compound & symmetry & system & theory & remark & surface energy [J/m2] & lab value \\
\hline
(1 0 0)-oriented rutile GeO₂ surface & P4₂/mnm & 4.5 Å film & SevenNet-0 (machine-learned potential) & - & 0.7 & - \\
(101̄0)-oriented wurtzite AlP surface & P6₃mc & 16.8 Å film & PET-MAD-S 1.6 (machine-learned potential) & - & 0.9 & - \\
(112̄0)-oriented Al₂InSb₃ surface & P3m1 & 8.8 Å film & PW91 & doubtful: it includes the strain energy of another functional's geometry & 0.5 & - \\
(0 0 1)-oriented ordered PdSi₀.₅Ge₀.₅ surface & P2₁ & 21.4 Å film & PET-OMat-S (machine-learned potential) & - & 0.7 & - \\
Ag & R-3m & (0001) surface, 14.2 Å film & SCC-DFTB (tight binding) & - & 1.1 & Ag (Fm-3m): mean surface energy 1.14 J/m² \\
θ-TaN & P-6m2 & (11-20) surface, 5.8 Å film & PET-OMat-S (machine-learned potential) & - & 2.6 & - \\
(1 0 0)-oriented GeS₄Sc₂ surface & I4̄m2 & 5.2 Å film & DFT-PBEsol & - & 0.3 & - \\
(1 1 1)-oriented alpha-W surface & - & 14.6 Å film & DFT-PBE & doubtful: it includes the strain energy of another functional's geometry & 3.6 & W (Im-3m): mean surface energy 2.8 J/m² (solid-vapor surface) \\
(1 0 0)-oriented BiNaY surface & I4/mmm & 9.6 Å film & DFT-PBEsol & - & 0.6 & - \\
ilmenite-type MgSnO3 & R-3 & (0001) surface, 4.7 Å film & revPBE+D3(BJ) & doubtful: it includes the strain energy of another functional's geometry & 1.5 & - \\
TaWGe4 & Cmmm & (100) surface, 7.1 Å film & WC & doubtful: it includes the strain energy of another functional's geometry & 2.0 & - \\
(1 1 0)-oriented B3 AlAs surface & - & 6.1 Å film & PET-OMat-S (machine-learned potential) & - & 0.7 & - \\
TiAu4 & I4/m & (110) surface, 4.5 Å film & DFT-r2SCAN & doubtful: it includes the strain energy of another functional's geometry & 1.1 & - \\
(0 0 1)-oriented rutile-type O₂Zr surface & - & 8.1 Å film & LAK & doubtful: it includes the strain energy of another functional's geometry & 2.1 & O2Zr (amorphous): mean surface energy 0.5 J/m² (surface in air, drop solution calorimetry) \\
(112̄0)-oriented Br₃Cl₃CsKPt surface & R3m & 11.2 Å film & DFT-PBE & - & 0.1 & - \\
(1 0 0)-oriented Co₂HfSi₂ surface & I4/mmm & 3.7 Å film & DFT-PBEsol & - & 2.6 & - \\
(0001)-oriented corundum-type Ga₂O₃ surface & - & 4.5 Å film & optB86b-vdW & doubtful: it includes the strain energy of another functional's geometry & 1.4 & - \\
(1 0 0)-oriented NRuW surface & P4/nmm & 4.2 Å film & MACE-MPA-0 (machine-learned potential) & - & 2.6 & - \\
(1 0 0)-oriented Ir₂NiSi₆ surface & I4/mmm & 5.9 Å film & PET-OMat-S (machine-learned potential) & - & 1.3 & - \\
HfTiN2 & P4/mmm & (110) surface, 4.3 Å film & PET-OMat-S (machine-learned potential) & - & 1.2 & - \\
TiO2(B) & C2/m & (100) surface, 11.6 Å film & PBE+U & doubtful: it includes the strain energy of another functional's geometry & 1.3 & TiO2 (rutile, P42/mnm): mean surface energy 2.2 J/m² (surface enthalpy) \\
(112̄0)-oriented CoNiSi₄ surface & R3̄m & 3.7 Å film & DFT (LDA) & - & 1.8 & - \\
Ge3C & P-6m2 & (11-20) surface, 5.5 Å film & DFT-r2SCAN & doubtful: it includes the strain energy of another functional's geometry & 0.4 & - \\
NiAu & R-3m & (10-10) surface, 6.5 Å film & DFT-PBE & - & 1.0 & - \\